r²SCAN run on ZrMo2C2 (Immm, orthorhombic) finished: heat of formation = -0.45 eV atom⁻¹
HSE run on Sr4Sb2O (I4mm, tetragonal) finished: average volume per atom = 30.6 Å3/atom